r2SCAN with HSE06 band edges + a polaron self-interaction correction predicts that a Ga-on-La substitution (Ga_{La}) in rhombohedral LaAlO₃ (remark: r2SCAN misplaces the host's 4f levels; a charge may not be stable; the host's gap may be too narrow; the carriers probably lie mostly on the host's atoms) has a (0/+) defect level above the top of the valence band of 0.56 eV and a (0/+) defect level below the bottom of the conduction band of 4.75 eV.